First-principles data

r2SCAN ΔSCF on r2SCAN+rVV10 geometries run on β-Si3N4(0001) with 6.0 NH2 and 6.0 NH per nm², O atom (in a molecule with no bond to the surface; bonded to H and C; donating an H bond to N) of intact adsorbed HCOOH, coverage 0.67 per nm² (remark: its lab check passed, but had no case like this) finished: BE(O 1s) relative to E_vac of the surface prior to adsorption (single-line experimental calibration) = 537.09 eV
HSE06-D3(BJ)//r2SCAN+rVV10 run on Cl-passivated Ge(001)-(2×1), neutral As atom on Ge's site, 1.28 nm² cell (remark: r2SCAN+rVV10 missed its lab check; its electronic state is in doubt) finished: segregation energy from the ninth to the sixth atomic layer, negative if favourable = -0.02 eV, segregation energy from the ninth atomic layer to the top atomic layer, with that site's Cl gone to the gas as ½ Cl2 (negative if favourable) = 0.37 eV
r2SCAN+rVV10 run on amorphous SiN:H containing 20 at.% hydrogen (modeled as Si44N62H26), reaction Si-N + CH3OH → Si-OCH3 + H-N of one molecule with one Si-N bond, at one 1.79 Å bond picked for a low transition state and for a low product, with the attacked Si bonded to 1 H and 3 N, and the leaving N to 1 H and 2 Si at angles of 109° and 136° to the bond, with the molecule beside it, before it reacts (remark: the glass is a bond-switching model) finished: Si···N separation of the attacked centre and the leaving atom = 1.91 Å, Si(attacked)–O(molecule) distance = 1.86 Å, distance between the O of the molecule and the transferred H = 1.01 Å, separation between the departing nitrogen and the hydrogen being transferred = 1.77 Å
r2SCAN+rVV10 run on H-adsorbed Ru(0001) (θ = 15.9 H/nm², initially adsorbate-free surface), 0.76 nm² cell (remark: this method missed its lab check on level shifts) finished: work function Φ = 5.09 eV, ΔΦ relative to the unmodified surface = 0.01 eV
r2SCAN-D4//ωB97X-D3(BJ) run on dissociative ionization of gaseous ReS3 into ReS2 + S⁺ + 2 e⁻ by electron impact (remark: not checked against measurements) finished: thermodynamic threshold (T = 0 K) = 15.52 eV
rev-vdW-DF2 run on adsorbed Zn(C2H5)(hfac) on iridium (111), hfac: hexafluoroacetylacetonate (remark: some starts fell apart, so it may be short-lived) finished: maximum O-C bond length within the adsorbate = 1.41 Å, maximum C-F bond length within the adsorbate = 1.37 Å
harmonic transition-state theory on RPBE//rev-vdW-DF2 run on dissociation of adsorbed CO2 into CO* and O* on Si-terminated Mo5Si3(110) finished: 300 °C reverse rate constant per site at unit coverages, log10(k/s⁻¹) = -3.5, log₁₀ of the surface reaction probability per collision from the gas phase at 300 °C = -8.0
PBE0-D3(BJ)/SMD//B3LYP-D4 with no outer waters run on aqueous conversion of [Y(C2O4)(H2O)7]⁺ (tricapped trigonal prismatic, singlet, ligand bound by 2 carboxyl O) to [Y(C2O4)(H2O)5]⁺ (capped trigonal prismatic, singlet, ligand bound by 2 carboxyl O), balanced by liquid water; ligand, in any protonation state: oxalate (remark: not checked against measurements) finished: standard Gibbs energy change (ΔG°, 25 °C) = -24.0 kJ/mol
harmonic transition-state theory on r2SCAN+rVV10//rev-vdW-DF2 run on SiFI* -> SiF* + I* on δ-Ni2Si(100) with Ni termination, in the b < a < c setting (remark: the same calculation in rev-vdW-DF2 missed its lab check on barriers; the saddle is mainly another motion than the bond's breaking) finished: 300 °C reverse rate constant per site at unit coverages, log10(k/s⁻¹) = 9.3
HSE06 hybrid DFT run on wurtzite GaN (P63mc), F on N's site next to a vacancy of Ga, charge +2, spin 3/2, about Cs symmetry, nucleus: Ga with 4 N at 1.93 to 1.94 Å, 1.94 Å from the atom with the most spin, mean of 2 alike (remark: a state with opposed spins is lower; the ground state is unsure; the isotropic part lacks core polarization) finished: gallium-69 hyperfine parameter along the principal axis of weakest coupling = -30.6 MHz, ⁶⁹Ga principal hyperfine coupling constant (second largest in magnitude) = -33.6 MHz, largest-magnitude principal value of the ⁶⁹Ga hyperfine tensor = -34.6 MHz
r2SCAN+rVV10 run on cubic rocksalt (B1) Al0.67Sc0.33N with 2.08% boron substitution on the cation sublattice, stress-free, one quasi-random Al31Sc16BN48 cell finished: CN_eff(N) = 5.4, average bond distance of N to its bonded neighbors = 2.053 Å
CCSD(T)//ωB97X-D3(BJ) run on gaseous ReO3Cl, name: chlorotrioxorhenium (remark: not checked against measurements) finished: vertical ionization energy = 12.36 eV, ionization energy (adiabatic) = 12.02 eV, vertical electron affinity = 1.29 eV, EA_adiab = 1.85 eV, vertical detachment energy of the anion = 2.29 eV
r2SCAN meta-GGA run on β-gallium sesquioxide, Ni_Ga defect, in its lowest form at each charge (remark: not checked against measurements) finished: relaxation volume for q = +1, EF at the VBM = -4.9 Å^3, relaxation volume (charge state +1, electron reservoir at the CBM) = 2.3 Å^3, formation energy shift per percent of tensile biaxial (001) strain, q = +1, at EF = EV = 91 meV/%, linear coefficient of E_f(ε) for uniaxial stress in the [100] direction, ε > 0 in tension, charge state +1, εF at the VBM = 34 meV/%
B2GP-PLYP-D3(BJ)//ωB97X-D3(BJ) run on gas-phase ion-pair formation e⁻ + HfCl3(StBu) → HfCl2(StBu)⁺ (rearranged) + Cl⁻ + e⁻ (remark: not checked against measurements) finished: thermodynamic threshold (T = 0 K) = 8.15 eV
r2SCAN meta-GGA run on rutile GeO2 (P42/mnm), Mg migration by the interstitial mechanism, path: the lowest for long-range travel along one line, charge +2 (remark: not checked against measurements) finished: lowest principal component of the activation elastic dipole tensor, transition state minus the orientation average of the ground state (positive if the crystal expands) = 0.3 eV, intermediate principal value of the saddle-point elastic dipole tensor relative to the orientation-averaged ground state (positive = expansive) = 2.4 eV, highest principal value of the activation elastic dipole tensor (saddle point minus orientation-averaged ground state, positive for expansion) = 2.4 eV
r2SCAN+rVV10 run on single Ni adatom on θ-TaN(0001), with a full layer of NH in the places of the next N, unreacted with the surface (remark: this method missed its lab check; the program warned about an electronic state; the slab's magnetism may be an artefact; an idealized termination) finished: energy released on adsorbing a free atom from vacuum (positive if exothermic) = 2.65 eV